Computed values

Formula, System, Method, Remark, Segregation energy relative to the same defect in bulk MoSi2 (negative = favourable) [eV]
diffusion of the Mo vacancy along the coincidence interface of tetragonal MoSi2(110) with Ta-terminated WC-type TaN(0001), "4:9 surface unit cells, twist angle 0.1°, in-plane strain in TaN of 2.8% and 2.5%", RPBE, the same calculation in r2SCAN missed its lab check; an idealized interface, -2.14
diffusion of the Si vacancy along the (114)[1-10] symmetric tilt grain boundary in C11b MoSi2, -, RPBE, not checked against measurements, -2.33
diffusion of the Si self-interstitial along the coincidence interface of tetragonal MoSi2(110) with bcc Ta(110), "3:7 lattice match, 24.7° rotation, strains of 1.4% and -3.1% in Ta", r2SCAN, this method missed its lab check; an idealized interface, -3.87
diffusion of the Si self-interstitial along the coincidence interface of tetragonal MoSi2(110) with N-terminated wurtzite AlN(000-1), "4:9 surface unit cells, twist angle 0.1°, in-plane strain in AlN of -2.8% and -3.1%", RPBE, the same calculation in r2SCAN missed its lab check; an idealized interface, -5.11